Computed values

At the r²SCAN level, a substitutional Zr impurity at the U site in hexagonal UReB3 (P6_3/mmc) (1 in 12) shows a ΔE_sub of -0.2 eV.
According to r²SCAN, cubic TiRuAl2 (F-43m) has an atomic volume of 14 Å³ per atom.
According to MGGAC, orthorhombic V2TiMoS8 (Pmm2) has an electronic density of states near the Fermi level (within about 0.4 eV) of 0.353 states/eV per atom, a spin polarisation near the Fermi level of 23.49 % and a largest on-site spin moment of 0.948 μ_B.
At the r²SCAN level, orthorhombic Co2Cu5 (100) (Immm) (4.9 Å film) shows a work function Φ of 4.4 eV.